{"compound": "cristobalite-like GeSe2", "space_group": "I-42d", "system": "W interstitial defect (W_i)", "method": "DD-RSH-CAM", "remark": "a lower state may be missing; a further charge may be stable; this method missed its lab check", "most positive stable charge [e]": 3, "minimum stable charge state [e]": -4}